First-principles data

Formula; Space group; Case; Theory; Remark; Vacuum work function [eV]
IrCo3Ni; #160; (11-20) surface plane, 6.4 Å film; BEEF-vdW; -; 4.73
YZr2Ga; -; slab model of the (110) surface, about 8 Å thick (on the ordered crystal's own axes); MS-PBEl; -; 3.03
Hf2Pt3; #139; (001) surface plane, 14.6 Å film; PBEsol; -; 5.15
Mg3Y3CuGe2; #189; (10-10) surface plane, 12.4 Å film; PBEsol; -; 3.08
CoCuInBi; Pmc21; (010) surface, 16.4 Å film; BEEF-vdW; -; 4.42
Mg6RhAg2; #164; (10-10) surface plane, 8.0 Å film; r2SCAN; -; 3.74
CaMgIn; P4/nmm; (100) surface, 8.9 Å film; LDA; -; 3.42
Ni3Ga2Al; #164; (11-20) surface plane, 8.1 Å film; LDA; -; 4.91
MgRhIn2; #63; (001) surface plane, 4.2 Å film; LDA; doubtful; 3.65
Zn2In3; #127; (100) surface plane, 14.4 Å film; LDA; -; 4.10
Sc3Co2Si4; C2/m; (010) surface, 3.9 Å film; HSE06; -; 3.21
NiSn6Bi; #12; (110) surface plane, 10.3 Å film; r2SCAN; -; 4.26
TiPt; #62; (100) surface plane, 10.1 Å film; PBEsol; -; 3.97
AuCoS2; P63/mmc; (11-20) surface, 5.0 Å film; r2SCAN; -; 5.48
HfTaNiSi2; #12; (010) surface plane, 7.6 Å film; SOGGA; -; 4.42
MgV5Ru6; #71; (001) surface plane, 6.3 Å film; HSE12s; -; 4.99
Ta4FeZn; #124; (101) surface plane, 3.9 Å film; r2SCAN; -; 4.22
HfPtPd2; -; (100) film, about 10 Å thick ({110} on the underlying tetragonal axes), with Cu for the outermost Pd; PBEsol; -; 4.26
Ni2AgIn2; P3m1; (11-20) surface, 8.6 Å film; HSEsol; -; 4.38
Ti2Ag3; #129; (110) surface plane, 4.7 Å film; HSE06; -; 4.10
CaInF6; -; slab model of the (001) surface, about 13 Å thick, with Br for the outermost F; PBEsol; -; 7.70
MnCu3Al6; P3m1; (11-20) surface, 4.1 Å film; r2SCAN; -; 4.48
CrPtNi3; #12; (100) surface plane, 19.0 Å film; HSE06; -; 4.39
ZrCu2Zn; #225; (110) surface plane, 8.7 Å film; r2SCAN+D3(BJ); -; 3.93
TaNiGa; #189; (10-10) surface plane, 10.9 Å film; r2SCAN; -; 4.29
RhPt2Al3; #123; (110) surface plane, 6.2 Å film; PBEsol; -; 4.96
YCuBi2; #129; (100) surface plane, 9.0 Å film; HSE06; -; 3.93
LaCrAs2; #166; (11-20) surface plane, 6.0 Å film; r2SCAN+rVV10; -; 3.66
Ca2Rh; #140; (101) surface plane, 11.5 Å film; r2SCAN+SOC; -; 2.92
Hf2Zn; I4/mmm; (100) surface, 8.0 Å film; r2SCAN+SOC; -; 3.63
ordered Hf1.5Zr0.5Pd; #99; (110) surface plane, 9.3 Å film; rev-vdW-DF2; -; 4.11
YZn2Ga2; #139; (100) surface plane, 10.1 Å film; vdW-DF3-opt2; -; 4.31